compound, symmetry, system, functional, remark, result, expt.
ordered Ba0.75Sr0.25GaSi, "P-6m2, hexagonal", -0.75% [0001] uniaxial strain, MS-PBEl, -, calculated energy gap 0.00 eV, -
WPd3, "I4/mmm, tetragonal", -, r²SCAN+D3(BJ)-ATM, -, mean density of states in a window of roughly ±0.2 eV centred on EF 0.612 states/eV per atom; average band velocity magnitude at EF 4.208 10⁵ m/s, -
ordered Nb0.875Ta0.125, "I4/mmm, tetragonal", -, GFN1-xTB (tight binding), -, polycrystalline shear modulus in the Voigt-Reuss-Hill approximation 42.14 GPa; polycrystalline Young's modulus (Hill) 112.5 GPa; elastic stiffness constant C11 175.1 GPa; elastic stiffness constant C12 75.30 GPa; elastic stiffness constant C13 90.38 GPa; elastic stiffness constant C33 158.2 GPa, -
zirconium germanate, "I4_1/amd, tetragonal", -, r2SCAN, -, bulk modulus B0 212 GPa, ZrGeO4 (I41/a): bulk modulus = 238 GPa
CaYPt2, "P4/mmm, tetragonal", -, r²SCAN+SOC, -, formation energy -1.10 eV atom⁻¹, -
K5CuSbAs, "R3m, rhombohedral", -, PBEsol, doubtful, low-frequency dielectric constant 15.5, -
AgAuN4Te2, "P-1, triclinic", -, HSE06+D3(BJ), doubtful, electron effective mass m* 0.71 mₑ, -
ordered Mg0.25Cd0.5Zn0.25Te, "P-42m, tetragonal", -, PBEsol, -, formation energy -0.49 eV atom⁻¹, -
bismuth sulfide, "P2_1/c, monoclinic", -, r²SCAN+D3(BJ), -, avg. NN distance at the Bi site (3 neighbors) 2.700 Å, -
Al3AsSb2, "I-4m2, tetragonal", under biaxial strain of -2.4% in the (001) plane, optB86b-vdW, -, E(ε) − E(0) 8.958 meV/atom; ⟨σ∥⟩ (tension positive) -2.229 GPa, -
Ca3S2Se, "Immm, orthorhombic", -, r2SCAN, -, bulk modulus B0 58 GPa, -
CsTlIn2I4, "P2/m, monoclinic", +0.5% [010] uniaxial strain, mTASK, -, calculated energy gap 3.77 eV, -
SrCu4As2, "R-3m, rhombohedral", -, TM, -, mean density of states in a window of roughly ±0.2 eV centred on EF 0.245 states/eV per atom, -
CsLi2As, Pmmn, -, PET-OMat-S (machine-learned potential), -, V/N 27.4 Å³/atom, -
ordered GaP0.5Sb0.5, "Cm, monoclinic", -, PBEsol, -, V/N 24.0 Å³/atom, -
CuAgCdSnS2Te2, "C2, monoclinic", -, PET-OMat-S (machine-learned potential), -, bulk modulus B0 45 GPa, -